gaseous c-C6H12, name: cyclohexane; binary-encounter-Bethe (BEB) theory on G0W0 levels//ωB97X-D3(BJ) (remark: not checked against measurements); electron energy at the peak of the ionization cross section: 72 eV